DFT results

| compound | symmetry | case | theory | remark | result |
|---|---|---|---|---|---|
| an isolated pair of neutral Mg and Ba atoms | - | lowest electronic state found, head-on collision, by centre-of-mass energy | scalar-relativistic LDA | not checked against measurements | internuclear separation at closest approach for E = 1 eV 2.679 Å; internuclear separation at closest approach for E = 3 eV 2.219 Å; internuclear separation at closest approach for E = 10 eV 1.782 Å; internuclear separation at closest approach for E = 30 eV 1.436 Å; internuclear separation at closest approach for E = 100 eV 1.059 Å; internuclear separation at closest approach for E = 300 eV 0.783 Å |
| metal-ferroelectric-metal stack of (001)-oriented P4mm PbTiO$_3$ and Pt(001) electrodes at zero bias | - | 17 cation planes thick, ending in TiO2, at -1% biaxial strain, fcc Pt strained to fit the film, abrupt single-domain model, planes counted from the interface that the polarization points away from | r2SCAN+rVV10 | not checked against measurements | electronic density of states D(E$_F$) in cation layer 7 6.6e-07 per eV per cation; electronic density of states D(E$_F$) in cation layer 8 1.1e-07 per eV per cation; electronic density of states D(E$_F$) in cation layer 9 4.5e-07 per eV per cation; electronic density of states D(E$_F$) in cation layer 10 4.1e-07 per eV per cation; electronic density of states D(E$_F$) in cation layer 11 1e-05 per eV per cation; electronic density of states D(E$_F$) in cation layer 12 9.9e-06 per eV per cation |
| gas-phase reaction InF$_3$ + N$_2$H$_4$ → In(NH$_2$NH)F$_2$ + HF | - | - | collision-limit rate theory on r2SCAN-D4//ωB97X-D3(BJ) | the same calculation in ωB97M-V missed its lab check on rates; no saddle was found, and the real rate may be far lower; the pair may be trapped as a complex | upper limit to log₁₀ k at 100 °C (high-pressure limit, k in cm³ molecule⁻¹ s⁻¹) -14.0; upper limit to log₁₀ k at 200 °C (high-pressure limit, k in cm³ molecule⁻¹ s⁻¹) -13.0; upper limit to log₁₀ k at 300 °C (high-pressure limit, k in cm³ molecule⁻¹ s⁻¹) -12.3; upper limit to log₁₀ k at 400 °C (high-pressure limit, k in cm³ molecule⁻¹ s⁻¹) -11.8 |
| *SiH$_3$ → *SiH$_2$ + *H over Cu(111) | - | - | RPBE//rev-vdW-DF2 | - | E$_a$ from the adsorbed reactant 0.50 eV |
| stack of monoclinic HfO2(010) between TiN(001) electrodes | - | - | r2SCAN meta-GGA | one small model of the interface | Bader electrons gained by the electrode per unit interface area -1.00 per nm² |
| Ru$_2$CsAs$_2$ | I4/mmm | DFT-r2SCAN optimised crystal structure | r2SCAN+SOC | - | resistivity–mean free path product for transport along a, constant-λ approximation 16.2 ×10⁻¹⁶ Ω m²; ρ₀λ product along c (constant mean free path approximation) 80.8 ×10⁻¹⁶ Ω m²; resistivity-mean free path product ρλ in the constant-λ approximation (from the orientationally averaged conductivity) 22.1 ×10⁻¹⁶ Ω m² |
| W (110), bare | - | methoxytrimethylsilane adsorbed, 1.13 nm² surface unit cell, gas-phase pressure of 10 Pa | transition-state theory on rev-vdW-DF2//r2SCAN+rVV10 | this method missed its lab check on desorption | common logarithm of the fraction of sites occupied by the intact molecule at equilibrium at 250 °C, disregarding reactions -6.5 |
| wurtzite-type Al$_{0.67}$Sc$_{0.33}$N with gallium substituted on 8.33% of the cation sites | - | (0001)-oriented film at -1% epitaxial strain, biaxial, one Al$_{28}$Sc$_{16}$Ga$_4$N$_{48}$ special quasirandom structure, uniform switching through the hexagonal layered (h-BN-type) phase | r2SCAN+rVV10 | - | transition-state volume per cation 20.72 Å³; c/a ratio at the saddle point 1.416; computed band-gap energy (at the transition state) 1.90 eV |